Calculated properties

optB88-vdW//r²SCAN+rVV10 run on amorphous SiO2 with 4.1 OH per nm², reaction O-H* + SiH2I2 → O-SiHI2* + H2 at a full inhibitor layer of (dimethylamino)trimethylsilane (bound by SiMe3(NMe2) + H* → SiC3H9* + C2H7N; 2.8 per nm²), less one molecule per cell,, 1.45 nm² cell (remark: not checked against measurements; one patch of a glass that a learned potential made; the slab has a lower form) finished: adsorbed-product state energy with respect to the isolated reactants = -0.92 eV, ΔE, separated reactants → separated products = -0.81 eV
ωB97M-V//r²SCAN+rVV10 run on amorphous HfO₂ film surface with an areal OH density of 6.7/nm², reaction C8H11O2Si* + H2O → C8H12O3Si + H* at a full inhibitor layer of trimethoxy(phenyl)silane (bound by SiPh(OMe)3 + H* → SiC8H11O2* + CH4O; 2.5 per nm²), 1.19 nm² surface unit cell (remark: r2SCAN+rVV10 missed its lab check on layers' densities and losses; one patch of a glass that a learned potential made) finished: adsorbed-product state energy with respect to the isolated reactants = 0.37 eV, ΔE, separated reactants → separated products = 1.54 eV, desorption energy E_des of the gas-phase product = 1.17 eV
rev-vdW-DF2//r²SCAN+rVV10 run on bare Cu(111), reaction HfCpCl3 → Hf(C5H5)Cl2* + Cl* (HfCpCl3 = trichloro(cyclopentadienyl)hafnium) at a full inhibitor layer of acetic acid (bound by AcOH → C2H3O2* + ½ H2; 6.7 per nm²), less one molecule per cell,, 1.48 nm² cell (remark: not checked against measurements; the inhibitors move aside, over an unknown barrier) finished: adsorbed-product state energy with respect to the isolated reactants = -0.55 eV
rev-vdW-DF2//r²SCAN+rVV10 run on amorphous Si₃N₄, surface groups: 4.3 NH₂/nm² + 4.3 NH/nm², reaction N-H* + Rh(acac)3 → N-Rh(acac)2* + Hacac (Rh(acac)3 = tris(acetylacetonato)rhodium), 2.33 nm² surface unit cell (remark: not checked against measurements; its edge-sharing tetrahedra may be unusually reactive; one patch of a glass that a learned potential made; the slab has a lower form) finished: adsorbed-product state energy with respect to the isolated reactants = -0.03 eV, ΔE, separated reactants → separated products = 1.09 eV, desorption energy E_des of the gas-phase product = 1.12 eV
r²SCAN+rVV10 run on clean TiN(100), reaction C2F3O2* → CF3* + CO2 at a full inhibitor layer of CF3COOH (bound by CF3COOH → C2O2F3* + ½ H2; 5.6 per nm²), 1.78 nm² surface unit cell (remark: this method missed its lab check on layers' densities and losses) finished: heat of reaction at the DFT energy level (ΔE), to adsorbed products = 1.95 eV, reaction energy to the separated products = 2.49 eV, desorption energy E_des of the gas-phase product = 0.54 eV
HSE06-D3(BJ)//r²SCAN+rVV10 run on amorphous InGaZnO₄ film surface with an areal OH density of 6.9/nm², reaction Ru(tmm)(CO)3 → Ru(tmm)(CO)2* + CO (Ru(tmm)(CO)3 = tricarbonyl(trimethylenemethane)ruthenium) at a full inhibitor layer of aniline (bound by aniline + OH* → C6H6N* + H2O; 4.3 per nm²), less one molecule per cell,, 1.16 nm² surface unit cell (remark: not checked against measurements; one patch of a glass that a learned potential made; the slab has a lower form) finished: adsorbed-product state energy with respect to the isolated reactants = 2.25 eV, ΔE, separated reactants → separated products = 1.54 eV
optB88-vdW//r²SCAN+rVV10 run on amorphous Al₂O₃ film surface with an areal OH density of 7.2/nm², reaction O-H* + MoO2Cl2 → O-MoO2Cl* + HCl at a full inhibitor layer of (dimethylamino)dimethyl(octyl)silane (bound by SiMe2(nOct)(NMe2) + H* → SiC10H23* + C2H7N; 2.7 per nm²), 1.11 nm² surface unit cell (remark: not checked against measurements; one patch of a glass that a learned potential made; the slab has a lower form) finished: ΔE, separated reactants → separated products = 0.09 eV
HSE06-D3(BJ)//r²SCAN+rVV10 run on amorphous MoO3 with 4.1 OH per nm² (a model of molybdenum's native oxide), carrying the product of Ru(PhEt)(Et-chd) → Ru(PhEt)* + Et-chd, reaction Ru(PhEt)* + H2 → Ru(H2)* + PhEt, 1.46 nm² cell (remark: not checked against measurements; a structure isn't fully relaxed; its electronic state is in doubt; one patch of a glass that a learned potential made; the precursor's own reaction is doubtful) finished: ΔE, separated reactants → separated products = 1.07 eV
r²SCAN+rVV10 run on clean molybdenum (110) surface, reaction MoF6 → MoF4* + F* + F* at a full inhibitor layer of 3-hexyne (bound by hexyne → C6H9* + ½ H2; 3.3 per nm²), 1.54 nm² surface unit cell (remark: not checked against measurements; other bonds change too; the inhibitors move aside, over an unknown barrier) finished: adsorbed-product state energy with respect to the isolated reactants = -1.88 eV
optB88-vdW//r²SCAN+rVV10 run on clean tungsten (110) surface, reaction [C5H14NSi]* + Y(MeCp)3 → MeCp* + [C5H14NSi]Y(MeCp)2* (Y(MeCp)3 = tris(methylcyclopentadienyl)yttrium) at a full inhibitor layer of (dimethylamino)trimethylsilane (bound by SiMe3(NMe2) → SiC5H14N* + ½ H2; 2.0 per nm²), 1.48 nm² surface unit cell (remark: not checked against measurements) finished: adsorbed-product state energy with respect to the isolated reactants = 0.44 eV
optB88-vdW//r²SCAN+rVV10 run on Si(100)-(2×1), with one H on each dimer atom, carrying the product of Si-H* + MoCp2H2 → Si-MoH2(C5H5)* + CpH, reaction MoH2(C5H5)* + H2 → MoH3* + CpH, 1.18 nm² cell (remark: not checked against measurements; the precursor's own reaction is doubtful) finished: adsorbed-product state energy with respect to the isolated reactants = 0.20 eV, ΔE, separated reactants → separated products = 2.89 eV, desorption energy E_des of the gas-phase product = 2.69 eV
r²SCAN+rVV10 run on clean ruthenium (0001) surface, reaction [C5H14NSi]* + TiBr4 → Br* + [C5H14NSi]TiBr3* at a full inhibitor layer of (dimethylamino)trimethylsilane (bound by SiMe3(NMe2) → SiC5H14N* + ½ H2; 1.9 per nm²), 1.57 nm² surface unit cell (remark: not checked against measurements) finished: adsorbed-product state energy with respect to the isolated reactants = -1.12 eV